{"formula": "WC-type NbN", "sg": "P-6m2", "xc": "HSEsol", "density of electronic states g(E) within roughly 0.4 eV on either side of the Fermi level [states/eV per atom]": 0.058}
{"formula": "Ta3TiV2C6", "sg": "P3m1", "xc": "LDA", "density of electronic states g(E) within roughly 0.4 eV on either side of the Fermi level [states/eV per atom]": 0.410}
{"formula": "MnCr2Te4", "sg": "P-1", "xc": "LDA", "density of electronic states g(E) within roughly 0.4 eV on either side of the Fermi level [states/eV per atom]": 0.488, "maximum local spin moment [μB]": 4.059}
{"formula": "Mo5Al", "sg": "P2/m", "xc": "SCAN+rVV10", "density of electronic states g(E) within roughly 0.4 eV on either side of the Fermi level [states/eV per atom]": 0.807}
{"formula": "CrCuAl", "sg": "P4/nmm", "xc": "BEEF-vdW", "density of electronic states g(E) within roughly 0.4 eV on either side of the Fermi level [states/eV per atom]": 0.486}
{"formula": "MgLaNi2Ga2", "sg": "C2/m", "xc": "r²SCAN+rVV10", "density of electronic states g(E) within roughly 0.4 eV on either side of the Fermi level [states/eV per atom]": 0.574}
{"formula": "ZrTiN2", "sg": "P-6", "xc": "optB86b-vdW", "density of electronic states g(E) within roughly 0.4 eV on either side of the Fermi level [states/eV per atom]": 0.595}
{"formula": "Y3GaN", "sg": "Pm-3m", "xc": "r²SCAN+rVV10", "density of electronic states g(E) within roughly 0.4 eV on either side of the Fermi level [states/eV per atom]": 0.369}
{"formula": "Ru3WO8", "sg": "Immm", "xc": "PBEsol", "density of electronic states g(E) within roughly 0.4 eV on either side of the Fermi level [states/eV per atom]": 0.498, "isotropic shear modulus μ (Hill approximation) [GPa]": 91.97, "Hill-averaged Young's modulus [GPa]": 248.2, "Voigt-Reuss-Hill Poisson ratio ν_VRH": 0.349, "aggregate compressional wave velocity V_P [km s⁻¹]": 7.022, "v_t (polycrystal) [km s⁻¹]": 3.380}
{"formula": "HfSc2Cu3Al6", "sg": "C2/m", "xc": "PBEsol", "density of electronic states g(E) within roughly 0.4 eV on either side of the Fermi level [states/eV per atom]": 0.454, "isotropic shear modulus μ (Hill approximation) [GPa]": 73.43, "Hill-averaged Young's modulus [GPa]": 179.2, "ω_max(Γ) of the simulation cell [1/cm]": 381.7, "ΔE_mix vs. P4/mmm HfCuAl2 and P4/mmm ScCuAl2 [meV/atom]": -4.317, "Voigt-Reuss-Hill Poisson ratio ν_VRH": 0.220}
{"formula": "Sr3Fe2PbO9", "sg": "P-3m1", "xc": "vdW-DF2", "density of electronic states g(E) within roughly 0.4 eV on either side of the Fermi level [states/eV per atom]": 0.275, "spin polarisation of the electronic states near the Fermi level [%]": -30.81, "maximum local spin moment [μB]": 2.985}
{"formula": "Ta10CoIr", "sg": "C2/m", "xc": "SCAN+rVV10", "density of electronic states g(E) within roughly 0.4 eV on either side of the Fermi level [states/eV per atom]": 0.694, "spin polarisation of the electronic states near the Fermi level [%]": 5.38, "maximum local spin moment [μB]": 1.496}
{"formula": "ScTi2Fe3", "sg": "P4/mmm", "xc": "LDA", "density of electronic states g(E) within roughly 0.4 eV on either side of the Fermi level [states/eV per atom]": 0.880}
{"formula": "Ag3Au3Zn4", "sg": "C2/m", "xc": "HSE06", "density of electronic states g(E) within roughly 0.4 eV on either side of the Fermi level [states/eV per atom]": 0.230}
{"formula": "Pd5Zn", "sg": "C2/m", "xc": "rev-vdW-DF2", "density of electronic states g(E) within roughly 0.4 eV on either side of the Fermi level [states/eV per atom]": 1.146}
{"formula": "L10 AuPd", "sg": "P4/mmm", "xc": "HSE06", "density of electronic states g(E) within roughly 0.4 eV on either side of the Fermi level [states/eV per atom]": 0.469}